Relaxed structures from a DFT study of N on O's site near the interface of Al2O3 on GaN(0001)

They can include metastable forms and reference structures, such as a clean host or a free molecule. Learned potentials proposed many of the starting structures, and made any amorphous part.

A periodic cell (Al52Ga75H4N76O78, net moment 1 μB), relaxed in r2SCAN:
285
Lattice="11.4785 0 0 -0.4415 11.47 0 -0.3313 -0.3754 23.6772" pbc="T T T"
N 7.865 5.501 0.046
N 0.801 10.092 0.038
N 8.742 2.454 0.11
N 2.529 4.007 0.079
N 10.957 4.787 0.114
N 6.541 0.174 0.235
N 0.339 1.689 0.188
N 4.754 6.265 0.161
N 6.961 8.559 0.165
N 3.907 9.368 0.191
N 1.691 7.063 0.251
N 10.054 7.834 0.285
N 9.158 10.887 0.282
Ga 5.161 1.484 0.676
Ga 2.161 2.196 0.701
Ga 7.355 3.731 0.674
Ga 4.317 4.469 0.748
Ga 2.548 10.63 0.748
Ga 10.477 3.011 0.764
Ga 1.226 5.244 0.797
Ga 9.585 6.005 0.797
Ga 6.556 6.752 0.773
Ga 3.487 7.572 0.815
Ga 0.353 8.36 0.834
Ga 5.667 9.835 0.835
Ga 10.969 11.338 0.796
Ga 8.304 0.729 0.852
Ga 8.69 9.082 0.881
N 5.189 1.443 2.666
N 2.116 2.203 2.671
N 10.506 2.974 2.717
N 7.4 3.73 2.673
N 4.311 4.492 2.711
N 1.231 5.264 2.74
N 9.617 6.016 2.749
N 6.534 6.788 2.732
N 2.544 10.624 2.711
N 10.957 11.376 2.738
N 8.292 0.692 2.778
N 3.442 7.563 2.753
N 0.359 8.332 2.768
N 8.729 9.091 2.805
N 5.651 9.857 2.768
Ga 3.436 0.938 3.344
Ga 5.643 3.217 3.332
Ga 6.511 0.188 3.37
Ga 0.357 1.699 3.357
Ga 8.732 2.485 3.369
Ga 2.552 3.978 3.358
Ga 10.946 4.75 3.384
Ga 7.845 5.5 3.358
Ga 4.766 6.274 3.358
Ga 1.678 7.044 3.392
Ga 10.063 7.803 3.389
Ga 6.961 8.569 3.404
Ga 3.872 9.357 3.373
Ga 0.799 10.114 3.402
Ga 9.184 10.884 3.397
N 6.522 0.181 5.318
N 3.427 0.935 5.303
N 0.351 1.691 5.315
N 8.744 2.468 5.325
N 5.647 3.223 5.292
N 2.544 3.982 5.317
N 10.947 4.747 5.338
N 7.853 5.514 5.31
N 4.763 6.288 5.311
N 1.668 7.04 5.34
N 10.067 7.805 5.339
N 6.971 8.586 5.347
N 3.87 9.354 5.324
N 0.788 10.104 5.345
N 9.189 10.879 5.345
Ga 5.19 1.446 5.948
Ga 4.319 4.497 5.925
Ga 6.535 6.793 5.949
Ga -0.084 -0.086 5.992
Ga 8.293 0.679 5.962
Ga 2.107 2.199 5.973
Ga 10.513 2.961 5.978
Ga 7.411 3.736 5.951
Ga 1.229 5.258 5.986
Ga 9.615 6.021 5.964
Ga 3.436 7.565 5.951
Ga 0.349 8.319 5.986
Ga 8.75 9.089 5.974
Ga 5.638 9.868 5.959
Ga 2.548 10.627 5.974
N -0.071 -0.098 7.947
N 8.296 0.666 7.914
N 5.178 1.448 7.894
N 2.1 2.197 7.933
N 10.523 2.948 7.939
N 7.418 3.736 7.9
N 4.317 4.508 7.868
N 9.611 6.018 7.915
N 6.545 6.811 7.893
N 3.43 7.571 7.899
N 0.351 8.309 7.939
N 8.77 9.088 7.923
N 5.636 9.879 7.906
N 2.537 10.626 7.922
N 1.221 5.257 7.957
Ga 8.741 2.449 8.54
Ga 5.638 3.231 8.503
Ga 2.575 3.975 8.54
Ga 4.772 6.298 8.486
Ga 6.982 8.614 8.514
Ga 3.867 9.36 8.538
Ga 6.515 0.2 8.555
Ga 3.426 0.929 8.582
Ga 0.353 1.666 8.627
Ga 10.908 4.745 8.577
Ga 7.847 5.525 8.555
Ga 1.681 7.053 8.574
Ga 10.07 7.785 8.584
Ga 0.794 10.081 8.611
Ga 9.198 10.877 8.577
N 5.635 3.252 10.429
N 4.785 6.319 10.408
N 6.993 8.664 10.445
N 6.49 0.248 10.503
N 3.403 0.923 10.537
N 8.744 2.45 10.478
N 2.605 3.973 10.501
N 7.819 5.531 10.517
N 10.074 7.751 10.538
N 3.857 9.373 10.479
N 9.221 10.885 10.524
N 0.349 1.633 10.623
N 10.88 4.741 10.552
N 1.701 7.027 10.558
N 0.805 10.017 10.575
Ga 7.396 3.717 11.046
Ga 1.229 5.214 11.001
Ga 10.479 2.926 11.139
Ga 4.381 4.556 11.065
Ga 6.515 6.867 11.067
Ga 3.493 7.585 11.085
Ga 8.777 9.108 11.089
Ga 5.637 9.92 11.058
Ga 8.283 0.667 11.176
Ga 5.149 1.52 11.168
Ga 2.127 2.211 11.199
Ga 0.343 8.236 11.25
Ga 2.542 10.61 11.204
Ga 9.539 6.018 11.271
Ga -0.507 11.269 11.295
H 8.316 0.613 12.709
O 1.109 5.03 12.833
O 6.588 7.383 12.831
O 4.788 1.944 12.943
O 7.322 3.369 12.87
O 4.78 4.783 12.907
O 3.884 7.505 12.887
O 9.079 8.963 12.92
O 5.341 9.993 12.874
O 1.838 2.454 13.038
O 10.4 3.003 13.077
O 9.038 6.131 13.13
O -0.244 10.709 13.092
O 2.563 10.833 13.088
O 0.23 7.856 13.16
Al 5.609 3.314 13.737
Al 8.145 7.672 13.658
Al 0.515 3.59 13.785
Al 5.3 8.379 13.803
Al 8.733 2.902 13.88
Al 4.03 6.063 13.915
Al 0.843 6.38 13.933
Al 4.172 10.889 13.934
Al 10.575 9.203 14.066
Al 1.138 11.141 14.302
Al 2.853 2.403 14.514
O 8.658 1.331 14.746
O -0.285 5.236 14.823
O 2.43 6.199 14.76
Al 9.345 5.735 14.907
O 6.97 8.619 14.851
O 5.539 0.469 15.003
O 4.121 3.61 14.984
O 4.256 9.418 14.971
O 5.087 6.854 15.059
O 9.653 7.622 15.1
O 3.048 0.747 15.212
O 0.423 0.787 15.168
O 6.652 2.979 15.22
O 8.981 4.017 15.179
O 0.716 9.629 15.231
O 9.447 10.245 15.215
Al 10.15 0.502 15.362
O 1.365 3.149 15.353
Al 7.027 1.175 15.583
O 7.535 5.942 15.65
Al 7.963 9.64 15.94
Al 6.504 7.316 16.124
Al 7.465 4.22 16.284
Al 4.502 0.842 16.49
Al 2.424 6.495 16.508
Al 0.63 1.979 16.627
Al -0.154 5.066 16.627
O 7.256 11.094 16.554
Al 4.345 3.967 16.713
Al 4.075 9.159 16.661
O 10.331 1.443 16.835
O 2.589 8.22 16.844
O 0.749 6.499 16.902
Al 0.979 9.103 16.888
O 9.735 5.825 16.964
Al 9.622 7.609 17.016
O 7.974 8.273 17.082
O 6.149 1.444 17.199
O 3.813 2.371 17.261
O 5.332 8.053 17.349
O 5.922 4.525 17.357
O 3.235 5.217 17.411
O 10.77 8.899 17.435
O -0.006 3.558 17.506
O 3.979 10.757 17.454
O 8.507 3.816 17.767
Al 9.561 2.454 18.023
Al 7.145 0.371 18.072
O 1.516 1.399 18.111
O 1.56 9.862 18.47
Al 9.063 5.357 18.696
O 8.496 1.183 18.756
Al 3.287 2.319 18.946
O 9.695 7.216 19.016
Al 5.077 7.681 19.066
Al 10.271 9.305 19.117
Al 1.533 -0.016 19.202
Al 5.883 4.629 19.184
O 5.903 10.803 19.248
O 2.133 3.68 19.34
O -0.629 11.023 19.298
Al 0.311 3.468 19.386
Al 2.931 5.32 19.372
O 4.654 6.012 19.423
O 3.75 8.818 19.418
O 8.683 10.121 19.369
Al 4.089 10.659 19.355
O 10.567 2.193 19.497
O 10.703 4.956 19.463
O 1.685 6.647 19.452
O 3.394 0.608 19.594
Al 1.945 8.451 19.647
Al 9.864 0.5 19.68
O 4.799 3.262 19.652
O 7.528 5.192 19.689
Al -0.181 6.665 19.813
O 6.505 8.106 19.938
Al 7.108 9.704 19.877
O 0.117 8.504 20.068
O 1.578 -0.266 21.135
O 6.733 2.084 21.341
O 0.539 3.613 21.309
O 3.044 5.136 21.298
O 3.975 10.627 21.324
O 9.329 0.627 21.413
Al 5.232 2.929 21.546
O 5.789 4.739 21.527
O 2.035 8.663 21.468
O 3.406 2.287 21.555
O 8.97 3.83 21.574
Al 7.587 5.073 21.632
O 10.858 6.324 21.565
O 7.216 9.792 21.645
Al 3.165 0.463 21.677
N 8.008 6.887 21.735
O 4.812 7.65 21.739
O 10.05 9.286 21.739
Al 0.48 9.609 21.766
Al 8.35 2.119 21.898
Al 2.236 3.644 21.867
Al 10.612 4.523 21.904
Al 6.602 8.096 21.904
Al 4.484 5.894 21.973
Al 3.656 9.012 22.015
Al 9.688 7.534 22.129
Al 8.762 10.475 22.141
H -0.012 1.294 22.844
H 6.248 -0.235 22.892
H 1.347 6.712 22.908
N 3.094 0.512 23.652
N 5.263 2.862 23.651

A periodic cell (Al52Ga75H4N76O78, charge +1), relaxed in r2SCAN:
285
Lattice="11.4785 0 0 -0.4415 11.47 0 -0.3313 -0.3754 23.6772" pbc="T T T"
N 0.79 10.039 0.01
N 8.743 2.397 0.108
N 2.528 3.966 0.096
N 10.957 4.744 0.114
N 7.847 5.408 0.109
N 4.769 6.209 0.111
N 6.999 8.466 0.054
N 6.551 0.119 0.21
N 0.341 1.647 0.179
N 1.688 7.016 0.229
N 10.004 7.761 0.177
N 3.926 9.319 0.173
N 9.165 10.833 0.249
Ga 5.158 1.421 0.672
Ga 2.16 2.149 0.71
Ga 7.347 3.633 0.725
Ga 4.319 4.424 0.746
Ga 2.547 10.569 0.736
Ga 8.314 0.667 0.843
Ga 10.481 2.962 0.766
Ga 1.226 5.204 0.808
Ga 9.594 5.957 0.806
Ga 6.545 6.71 0.768
Ga 3.489 7.524 0.786
Ga 0.32 8.302 0.777
Ga 8.694 9.028 0.838
Ga 5.7 9.765 0.788
Ga 10.971 11.294 0.781
N 5.19 1.401 2.654
N 2.117 2.165 2.672
N 10.506 2.936 2.713
N 7.397 3.677 2.69
N 4.316 4.453 2.701
N 1.229 5.227 2.74
N 9.615 5.979 2.741
N 6.532 6.75 2.714
N 3.443 7.52 2.724
N 0.343 8.289 2.719
N 5.667 9.808 2.725
N 2.545 10.578 2.694
N 10.958 11.338 2.721
N 8.297 0.647 2.765
N 8.73 9.046 2.765
Ga 3.434 0.894 3.338
Ga 5.636 3.172 3.344
Ga 3.881 9.315 3.349
Ga 6.515 0.141 3.355
Ga 0.357 1.66 3.357
Ga 8.738 2.437 3.376
Ga 2.554 3.942 3.359
Ga 10.946 4.711 3.389
Ga 7.842 5.46 3.356
Ga 4.764 6.237 3.354
Ga 1.673 7.014 3.373
Ga 10.061 7.768 3.382
Ga 6.969 8.531 3.394
Ga 0.796 10.069 3.381
Ga 9.187 10.838 3.384
N 6.522 0.152 5.303
N 3.428 0.908 5.295
N 0.352 1.666 5.312
N 8.746 2.44 5.325
N 5.645 3.195 5.295
N 2.545 3.957 5.314
N 10.945 4.72 5.338
N 7.852 5.487 5.303
N 4.763 6.262 5.303
N 1.667 7.018 5.323
N 10.067 7.779 5.327
N 6.974 8.559 5.332
N 3.874 9.328 5.301
N 0.788 10.075 5.327
N 9.191 10.85 5.331
Ga 5.19 1.417 5.948
Ga 4.318 4.473 5.93
Ga 6.535 6.768 5.945
Ga 3.435 7.543 5.941
Ga 5.639 9.841 5.949
Ga 8.294 0.651 5.957
Ga 2.109 2.174 5.973
Ga 10.514 2.934 5.984
Ga 7.412 3.708 5.952
Ga 1.23 5.236 5.982
Ga 9.614 5.997 5.963
Ga 0.349 8.295 5.98
Ga 8.752 9.064 5.968
Ga 2.55 10.601 5.963
Ga -0.522 11.358 5.985
N -0.067 -0.107 7.943
N 8.298 0.656 7.908
N 5.179 1.437 7.894
N 2.101 2.186 7.935
N 10.521 2.935 7.946
N 7.421 3.723 7.901
N 4.318 4.496 7.872
N 9.611 6.005 7.913
N 6.547 6.797 7.888
N 3.43 7.56 7.89
N 0.351 8.299 7.934
N 8.772 9.076 7.916
N 5.636 9.866 7.895
N 2.538 10.617 7.914
N 1.221 5.245 7.955
Ga 6.517 0.19 8.548
Ga 5.642 3.221 8.507
Ga 2.575 3.964 8.545
Ga 4.773 6.288 8.483
Ga 6.983 8.602 8.504
Ga 3.866 9.352 8.532
Ga 3.427 0.92 8.586
Ga 0.355 1.659 8.633
Ga 8.739 2.436 8.55
Ga 10.908 4.734 8.578
Ga 7.847 5.512 8.558
Ga 1.682 7.043 8.568
Ga 10.07 7.773 8.579
Ga 0.797 10.072 8.607
Ga 9.2 10.869 8.568
N 5.643 3.258 10.435
N 4.785 6.322 10.407
N 6.996 8.664 10.435
N 6.494 0.25 10.493
N 3.405 0.934 10.547
N 8.739 2.45 10.495
N 2.603 3.975 10.512
N 7.818 5.53 10.524
N 10.074 7.749 10.536
N 3.856 9.379 10.475
N 9.225 10.891 10.514
N 0.352 1.647 10.64
N 10.878 4.742 10.557
N 1.701 7.03 10.555
N 0.808 10.025 10.577
Ga 1.227 5.218 11
Ga 5.64 9.924 11.041
Ga 7.398 3.72 11.072
Ga 4.383 4.559 11.065
Ga 6.516 6.871 11.063
Ga 3.493 7.589 11.077
Ga 8.781 9.115 11.069
Ga 8.283 0.66 11.184
Ga 5.16 1.526 11.17
Ga 2.131 2.22 11.227
Ga 10.472 2.932 11.153
Ga 0.345 8.243 11.239
Ga 2.545 10.62 11.212
Ga 9.537 6.019 11.271
Ga -0.506 11.283 11.286
H 8.31 0.585 12.717
O 1.092 5.059 12.839
O 6.595 7.407 12.827
O 4.845 1.956 12.947
O 7.334 3.424 12.92
O 4.771 4.796 12.91
O 3.884 7.522 12.882
O 9.092 8.997 12.905
O 5.355 10.011 12.86
O 1.833 2.489 13.081
O 10.38 3.055 13.108
O 9.019 6.137 13.148
O -0.239 10.771 13.094
O 2.572 10.884 13.1
O 0.23 7.899 13.16
Al 8.156 7.711 13.639
Al 5.61 3.351 13.755
Al 0.498 3.63 13.794
Al 5.299 8.397 13.785
Al 8.735 2.97 13.937
Al 4.024 6.081 13.912
Al 0.836 6.419 13.925
Al 4.199 10.919 13.907
Al 10.584 9.27 14.04
Al 1.135 11.214 14.308
Al 2.809 2.471 14.587
O 8.623 1.385 14.76
O -0.308 5.295 14.831
O 2.422 6.227 14.758
O 6.972 8.646 14.847
Al 9.329 5.763 14.923
O 5.52 0.51 15.011
O 4.109 3.659 15.009
O 5.092 6.867 15.049
O 4.267 9.448 14.953
O 9.641 7.653 15.078
O 0.377 0.832 15.201
O 3.001 0.808 15.247
O 0.718 9.693 15.223
O 9.43 10.282 15.211
O 6.628 3.07 15.298
O 8.996 4.035 15.307
Al 10.102 0.543 15.395
O 1.31 3.213 15.4
Al 7 1.232 15.599
O 7.531 5.965 15.717
Al 7.94 9.691 15.935
Al 6.5 7.355 16.109
Al 7.467 4.285 16.402
Al 4.481 0.867 16.486
Al 2.438 6.511 16.505
Al 0.565 2.003 16.648
Al -0.159 5.074 16.624
Al 4.064 9.19 16.636
O 7.248 11.147 16.562
Al 4.388 3.991 16.742
O 2.577 8.248 16.825
O 10.259 1.482 16.878
Al 9.642 7.695 16.932
Al 0.999 9.183 16.876
O 9.764 5.917 17.004
O 0.794 6.442 16.97
O 7.989 8.324 17.082
O 6.127 1.483 17.214
O 3.801 2.402 17.252
O 5.315 8.071 17.319
O 3.288 5.259 17.422
O 10.802 8.931 17.421
O 3.979 10.782 17.441
O -0.119 3.564 17.525
O 5.941 4.545 17.524
O 8.466 4.008 18.017
Al 7.144 0.427 18.083
O 1.493 1.443 18.136
Al 9.555 2.573 18.078
O 1.581 9.909 18.455
O 8.469 1.276 18.777
Al 9.209 5.561 18.762
Al 3.2 2.302 18.902
Al 5.045 7.695 19.021
O 9.797 7.329 19.084
Al 10.274 9.294 19.122
Al 1.519 -0.004 19.218
O 5.904 10.847 19.249
O 2.106 3.71 19.287
Al 5.734 4.604 19.335
O 8.674 10.155 19.3
Al 4.091 10.692 19.34
O -0.636 11.032 19.288
Al 0.311 3.48 19.399
Al 2.902 5.33 19.357
O 3.762 8.854 19.391
O 10.56 2.218 19.535
O 10.797 5.021 19.468
O 4.628 6.035 19.474
O 1.744 6.697 19.471
Al 9.85 0.513 19.639
O 3.367 0.613 19.587
Al 1.984 8.506 19.635
O 4.723 3.202 19.683
Al -0.072 6.711 19.838
Al 7.108 9.716 19.819
O 6.48 8.126 19.853
O 7.843 5.756 20.054
O 0.184 8.557 20.075
O 1.566 -0.287 21.137
O 6.749 2.093 21.327
O 0.558 3.592 21.312
O 3.051 5.083 21.286
O 3.984 10.631 21.315
O 9.319 0.576 21.388
O 5.844 4.696 21.379
N 7.985 6.649 21.395
O 2.075 8.661 21.463
O 3.384 2.245 21.59
Al 5.2 2.836 21.56
O 8.988 3.77 21.593
O 10.91 6.303 21.565
O 7.248 9.701 21.591
Al 3.144 0.427 21.693
O 4.821 7.619 21.69
O 10.017 9.21 21.672
Al 0.49 9.567 21.745
Al 6.615 8.003 21.763
Al 8.365 2.049 21.898
Al 2.238 3.611 21.9
Al 10.637 4.496 21.912
Al 7.604 4.912 21.909
Al 4.484 5.87 21.924
Al 9.646 7.45 22.004
Al 3.689 9.002 22.003
Al 8.769 10.42 22.108
H -0.003 1.255 22.834
H 6.253 -0.274 22.866
H 1.345 6.648 22.886
N 5.264 2.812 23.633
N 3.088 0.46 23.656

A periodic cell (Al52Ga75H4N76O78, charge +1), relaxed in r2SCAN:
285
Lattice="11.4785 0 0 -0.4415 11.47 0 -0.3313 -0.3754 23.6772" pbc="T T T"
N 0.796 10.128 0.033
N 8.735 2.492 0.092
N 2.522 4.031 0.062
N 10.934 4.816 0.11
N 6.528 0.23 0.229
N 0.323 1.723 0.185
N 4.76 6.289 0.175
N 6.925 8.662 0.221
N 3.894 9.395 0.193
N 1.685 7.092 0.254
N 9.154 10.925 0.281
N 10.092 7.914 0.364
Ga 5.128 1.505 0.679
Ga 2.148 2.225 0.699
Ga 7.297 3.617 0.675
Ga 2.537 10.66 0.748
Ga 10.478 3.046 0.774
Ga 4.294 4.505 0.757
Ga 1.223 5.27 0.786
Ga 9.663 6.103 0.843
Ga 6.509 6.885 0.821
Ga 3.478 7.603 0.824
Ga 10.966 11.37 0.797
Ga 8.297 0.741 0.855
Ga 0.38 8.417 0.862
Ga 8.68 9.135 0.92
Ga 5.631 9.907 0.856
N 7.398 3.79 2.618
N 5.182 1.483 2.662
N 2.107 2.233 2.668
N 10.499 3.006 2.716
N 4.298 4.525 2.711
N 1.222 5.294 2.731
N 6.526 6.825 2.75
N 2.537 10.657 2.711
N 10.949 11.406 2.738
N 8.281 0.732 2.775
N 9.613 6.049 2.765
N 3.437 7.594 2.758
N 0.365 8.367 2.79
N 8.718 9.131 2.833
N 5.634 9.903 2.785
Ga 3.426 0.969 3.349
Ga 5.625 3.255 3.332
Ga 6.5 0.226 3.386
Ga 0.352 1.725 3.362
Ga 8.732 2.52 3.369
Ga 2.539 4.005 3.363
Ga 10.947 4.777 3.397
Ga 7.842 5.549 3.371
Ga 4.752 6.304 3.374
Ga 1.674 7.07 3.404
Ga 10.065 7.849 3.408
Ga 6.948 8.619 3.427
Ga 3.858 9.39 3.388
Ga 0.795 10.15 3.418
Ga 9.179 10.924 3.415
N 6.515 0.21 5.326
N 3.422 0.96 5.303
N 0.342 1.716 5.315
N 8.732 2.5 5.316
N 5.647 3.251 5.282
N 2.538 4.005 5.317
N 10.941 4.772 5.341
N 7.845 5.539 5.31
N 4.757 6.313 5.317
N 1.663 7.062 5.346
N 10.059 7.832 5.349
N 3.861 9.379 5.333
N 6.961 8.614 5.36
N 0.78 10.131 5.354
N 9.179 10.91 5.354
Ga 4.313 4.521 5.93
Ga 11.387 -0.061 6.002
Ga 8.284 0.708 5.974
Ga 5.183 1.473 5.954
Ga 2.1 2.222 5.977
Ga 10.505 2.986 5.981
Ga 7.403 3.762 5.963
Ga 1.224 5.281 5.995
Ga 9.609 6.047 5.974
Ga 6.527 6.819 5.961
Ga 3.428 7.589 5.963
Ga 0.345 8.343 5.997
Ga 8.742 9.118 5.987
Ga 5.628 9.896 5.974
Ga 2.541 10.652 5.984
N 8.288 0.686 7.922
N 5.172 1.466 7.896
N 2.092 2.211 7.933
N 10.513 2.965 7.935
N 7.409 3.753 7.906
N 4.315 4.523 7.869
N 9.603 6.034 7.918
N 6.54 6.829 7.9
N 3.425 7.586 7.905
N 0.345 8.324 7.945
N 8.761 9.107 7.932
N 5.63 9.899 7.916
N 2.529 10.64 7.927
N -0.081 -0.085 7.95
N 1.214 5.272 7.96
Ga 8.735 2.466 8.548
Ga 5.631 3.244 8.515
Ga 2.57 3.99 8.537
Ga 4.767 6.313 8.493
Ga 6.974 8.632 8.527
Ga 3.861 9.376 8.547
Ga 6.507 0.22 8.569
Ga 3.421 0.94 8.581
Ga 0.341 1.679 8.624
Ga 10.902 4.76 8.58
Ga 7.839 5.541 8.565
Ga 1.676 7.068 8.581
Ga 10.062 7.801 8.589
Ga 0.785 10.095 8.618
Ga 9.19 10.894 8.59
N 5.626 3.252 10.442
N 4.78 6.327 10.413
N 6.48 0.264 10.52
N 3.396 0.921 10.533
N 8.74 2.461 10.482
N 2.603 3.98 10.493
N 7.81 5.538 10.525
N 10.065 7.759 10.54
N 6.984 8.675 10.459
N 3.854 9.38 10.482
N 9.213 10.894 10.537
N 0.336 1.635 10.612
N 10.876 4.748 10.552
N 1.7 7.033 10.562
N 0.794 10.022 10.579
Ga 1.226 5.217 10.997
Ga 10.478 2.932 11.141
Ga 7.391 3.722 11.053
Ga 4.376 4.564 11.066
Ga 6.508 6.876 11.076
Ga 3.491 7.595 11.091
Ga 8.771 9.116 11.1
Ga 5.627 9.934 11.075
Ga 8.278 0.68 11.186
Ga 5.126 1.524 11.182
Ga 2.114 2.211 11.164
Ga 2.533 10.607 11.205
Ga 9.536 6.024 11.269
Ga 0.337 8.237 11.25
Ga -0.511 11.272 11.309
H 8.321 0.635 12.721
O 1.118 5.006 12.827
O 6.583 7.383 12.844
O 7.318 3.334 12.87
O 4.812 4.786 12.903
O 3.9 7.519 12.891
O 9.077 8.96 12.929
O 5.328 10.015 12.889
O 4.714 1.954 12.972
O 1.839 2.412 12.996
O 10.418 2.985 13.081
O 9.039 6.126 13.128
O 0.225 7.83 13.15
O -0.247 10.697 13.108
O 2.551 10.792 13.083
Al 5.618 3.305 13.741
Al 8.145 7.665 13.661
Al 0.556 3.551 13.771
Al 5.304 8.405 13.809
Al 8.746 2.876 13.875
Al 4.067 6.07 13.9
Al 0.865 6.364 13.92
Al 4.144 10.908 13.966
Al 10.58 9.181 14.072
Al 1.147 11.075 14.32
Al 2.936 2.331 14.407
O 2.461 6.175 14.729
O 8.689 1.317 14.769
O -0.255 5.231 14.832
Al 9.373 5.722 14.89
O 6.973 8.615 14.858
O 5.58 0.463 15.008
O 4.136 3.582 14.957
O 4.274 9.427 14.993
O 5.082 6.854 15.089
O 9.644 7.613 15.098
O 0.477 0.73 15.226
O 3.12 0.679 15.165
O 6.667 2.951 15.217
O 8.973 4.021 15.152
O 0.718 9.544 15.23
O 9.465 10.241 15.233
O 1.434 3.092 15.305
Al 10.194 0.497 15.38
Al 7.058 1.162 15.601
O 7.554 5.946 15.684
Al 7.974 9.638 15.932
Al 6.51 7.317 16.135
Al 7.462 4.212 16.248
Al 4.538 0.824 16.492
Al 2.493 6.508 16.461
Al 0.684 2.009 16.618
Al -0.077 5.142 16.625
O 7.266 11.076 16.567
Al 4.296 3.937 16.674
Al 4.122 9.164 16.683
O 10.369 1.521 16.812
O 0.779 6.657 16.788
O 2.674 8.201 16.862
Al 0.975 8.919 16.867
O 9.787 5.829 16.965
Al 9.601 7.609 16.995
O 7.972 8.282 17.092
O 6.169 1.423 17.227
O 3.806 2.338 17.241
O 5.883 4.5 17.292
O 3.183 5.181 17.396
O 5.372 8.056 17.393
O 10.752 8.868 17.443
O 0.146 3.641 17.496
O 4.016 10.752 17.486
O 8.512 3.808 17.735
Al 9.506 2.416 18.018
Al 7.134 0.306 18.088
O 1.541 1.399 18.136
O 1.55 9.79 18.458
Al 9.081 5.349 18.638
O 8.488 1.139 18.756
Al 3.233 2.272 18.91
O 9.653 7.186 19.04
Al 5.822 4.598 19.079
Al 5.101 7.653 19.102
Al 10.278 9.297 19.107
Al 1.544 -0.069 19.177
O 5.931 10.711 19.277
O -0.627 11.016 19.274
Al 0.305 3.469 19.365
O 2.135 3.658 19.392
Al 2.902 5.309 19.366
O 4.631 5.983 19.39
O 1.632 6.62 19.441
O 8.693 10.092 19.397
Al 4.106 10.629 19.381
O 10.551 2.196 19.462
O 10.678 4.942 19.477
O 3.765 8.786 19.465
O 3.393 0.574 19.603
O 4.785 3.231 19.617
O 7.482 5.176 19.582
Al 9.869 0.482 19.677
Al 1.939 8.423 19.654
Al -0.235 6.665 19.851
Al 7.138 9.592 19.889
O 6.562 7.972 20.007
O 0.096 8.494 20.093
O 1.57 -0.311 21.124
O 6.717 2.086 21.329
O 0.509 3.606 21.314
O 3.038 5.143 21.3
O 3.975 10.619 21.341
O 9.316 0.599 21.409
Al 7.545 4.952 21.366
Al 5.195 2.912 21.48
O 8.938 3.791 21.532
O 5.77 4.699 21.518
O 2.028 8.622 21.478
O 3.399 2.278 21.553
O 10.762 6.309 21.583
Al 3.146 0.448 21.664
O 7.255 9.675 21.66
Al 2.22 3.642 21.837
O 4.807 7.627 21.76
O 9.998 9.194 21.773
Al 0.462 9.565 21.766
Al 8.337 2.084 21.876
Al 10.576 4.508 21.893
Al 4.481 5.874 21.988
Al 6.593 8.01 21.993
Al 3.65 8.998 22.014
Al 8.763 10.438 22.141
N 7.871 6.555 22.191
Al 9.597 7.464 22.236
H -0.025 1.326 22.841
H 6.219 -0.2 22.886
H 1.351 6.757 22.911
N 7.644 5.615 23.531
N 3.079 0.539 23.647
N 5.24 2.899 23.637
